Simulation summary

rev-vdW-DF2//r2SCAN+rVV10 predicts that the etch step *OH + *OH → *O + H2O(g) (H2O forming from OH and a neighbouring OH; once the site has reacted with 2 HBr) on clean alpha-Al2O3 (1-102) (1.22 nm² cell) (remark: not checked against measurements; includes a rearrangement after desorption) has a desorption energy of the gaseous product of 1.45 eV.
rev-vdW-DF2//r2SCAN+rVV10 predicts that the etch step (*Ge)GeF3 + *Ge-F → *Ge + *Ge + GeF4(g) (GeF4 leaving, with a neighbour's F; once the site has reacted with 2 F2) on F-terminated Ge(110) (one F per surface Ge atom) (1.36 nm² cell) (remark: r2SCAN+rVV10 missed its lab check on desorption; a better way to the gas may need less; may include the relief of strain in an etched pit; other bonds change too) has a desorption energy of the gaseous product of -0.28 eV.
rev-vdW-DF2//r2SCAN+rVV10 gives the reaction NH3(g) + C2H5* → NH2* + C2H6(g) (exchange with a surface group; the molecule's H atom bonds to the surface group's C atom, and the rest of the molecule stays on the surface) at a surface Ga atom on otherwise adsorbate-free GaN(10-10) surface (a neighbouring N bears H, 1.32 nm² cell) (remark: not checked against measurements; includes a rearrangement after desorption) a desorption energy of the gaseous product of -0.27 eV.
HSE06-D3(BJ)//r2SCAN+rVV10 with a ωB97M-V cluster correction predicts that the etch step (*Si)(*SiH)2Si• + Br2(g) → (*Si)(*SiH)2SiBr + Br(g) (the dangling bond taking Br from Br2) on H-terminated Si(110) (one H per surface Si atom) (1.25 nm² cell) (remark: not checked against measurements) has a desorption energy of the gaseous product of 0.32 eV.